Simulation summary

formula & symmetry & functional & remark & ΔE_f [eV/atom] & experiment \\
\hline
TaNb7N8 & Pmm2 & PBEsol & - & -1.35 & - \\
MgWO4 & I41/amd & RPBE & doubtful: it includes the strain energy of another functional's geometry & -2.18 & MgWO4 (monoclinic, P2/c): formation enthalpy -1515.9 kJ/mol, or -2.6185 eV/atom (298.15 K) \\